monoclinic AlGa₃InN₅ (Cm, No. 8), +3% uniaxial strain parallel to [100] by DFT-PBE -> strain energy 9.797 meV per atom, uniaxial stress (tension positive) 8.585 GPa
tetragonal InScYN₃ (I4mm, No. 107), biaxial ε∥ = -1%, (100) plane by DFT-r2SCAN -> unit-cell parameter c 13.91 Å, mass density 6.289 g/cc, average nearest-neighbor distance 2.254 Å, smallest first-neighbour distance of nitrogen 2.222 Å, longest center-to-vertex distance in the N coordination polyhedron 2.476 Å, perpendicular strain ε⊥ along the (100) normal 0.570 %
tetragonal EuLaP₂O₈ (I4̄m2, No. 119), biaxial ε∥ = -1%, (110) plane by DFT-PBEsol -> net magnetic moment μ 0.5 μB per atom
monoclinic ordered Si₀.₅Ge₀.₅ (Cm, No. 8), +1.6% equibiaxial strain in (010), other strain components zero by DFT-HSE06 -> calculated Eg 1.1 eV [expt.: Si0.5Ge0.5 (alloy, amorphous): optical gap 1.43 eV (film, hydrogenated a-Si,Ge:H, about 50 at.% Ge, magnetron sputtered, Tauc plot)]